Computed values

Task: estimate the RPBE result for S transport along the (202̄1)/[12̄10] symmetric tilt grain boundary in hexagonal close-packed Ru (remark: the same calculation in r2SCAN missed its lab check).
Answer: energy difference between substitutional S and the most stable state of S there 0.00 eV, energy difference between the substitutional S–vacancy pair on Ru sites and the most stable state of S there 0.60 eV and ΔE_int for S (interstitial or interstitialcy, relative to the most stable S state there) 0.83 eV

Task: estimate the r²SCAN result for intergranular diffusion of S along the Σ9 (221)[11̄0] symmetric tilt boundary in fcc Rh (remark: this method missed its lab check).
Answer: energy difference between substitutional S and the most stable state of S there 0.31 eV, energy difference between the substitutional S–vacancy pair on Rh sites and the most stable state of S there 1.09 eV and ΔE_int for S (interstitial or interstitialcy, relative to the most stable S state there) 0.00 eV